DFT results

[r2SCAN+rVV10] Hf0.5Zr0.5O2:Ti (Pca2₁, Ti on 12.5% of cation sites), on a (111) polar-phase template at +2% epitaxial strain, in its own energetically favored orientation, one Hf14Zr14Ti4O64 quasirandom configuration (remark: not checked against measurements): shortest edge of the pseudocubic cell = 5.027 Å, middle edge of the pseudocubic cell = 5.068 Å, longest edge of the pseudocubic cell = 5.312 Å
[DFT-HSE06] monoclinic (P21/c) ZrO2 with Se on 3.12% of the anion sites, stress-free, Zr32O62Se2 cell (remark: not checked against measurements): shortest edge of the pseudocubic cell = 5.180 Å, middle edge of the pseudocubic cell = 5.276 Å, longest edge of the pseudocubic cell = 5.282 Å
[DFT (LDA)] polar orthorhombic (Pca21) HfO2 with Sc on 12.5% of the cation sites and compensating vacancies on 3.12% of the O sites, clamped to the polar phase's (111) plane at 0% biaxial strain, in its own lowest orientation, one quasi-random Hf28Sc4O62 cell (remark: not checked against measurements): shortest edge of the pseudocubic cell = 4.991 Å, middle edge of the pseudocubic cell = 5.019 Å, longest edge of the pseudocubic cell = 5.147 Å
[DFT-PBEsol] tetragonal (P42/nmc) Hf0.5Zr0.5O2:Ba with Ba at a cation-site fraction of 6.25% and compensating V_O at an O-site fraction of 3.12%, on a (111) polar-phase template at 0% epitaxial strain, in its own energetically favored orientation, one Hf15Zr15Ba2O62 quasirandom configuration (remark: not checked against measurements; the tetragonal cell is distorted, and is tetragonal only on average): shortest edge of the pseudocubic cell = 5.097 Å, middle edge of the pseudocubic cell = 5.162 Å, longest edge of the pseudocubic cell = 5.188 Å